DFT results

Y$_2$MnCo$_3$ (R$\bar{3}$m), (11$\bar{2}$3) face by r2SCAN => surface energy 1.4 J m⁻²
ordered ScGa$_{0.5}$Al$_{2.5}$ (P4/mmm), (001) face by r2SCAN+rVV10 => surface energy 1.4 J m⁻²
chalcopyrite-type CuPN$_2$, (101) face by r2SCAN (remark: may be polar) => surface energy 1.8 J m⁻²
Cu$_3$TaTe$_4$ (P$\bar{4}$3m), (100) face by r2SCAN+rVV10 => surface energy 0.6 J m⁻²